Calculated properties

r2SCAN+rVV10 gives the (110) facet of zirconium arsenide Zr3As (space group P4_2/n) a work function φ of 3.22 eV. DFT (r2SCAN) predicts that the (11-20) surface of Zr6N (space group P-3m1) has a work function φ of 3.11 eV.